Calculated properties

## c-ZrO2 (111) slab in vacuum (Fm-3m, 5 cation layers), per face and per 45 Å² cell: 2 O exchanged, each for 2 F
r2SCAN on r2SCAN+rVV10 geometries results
remark: not checked against measurements; the film left that phase as it relaxed, and what it became depends on the search; the bare film was held to its symmetry
E_sub per substitution of 2 F for one O on the pristine slab, using HF and producing H2O (negative when energetically favoured): -2.427 eV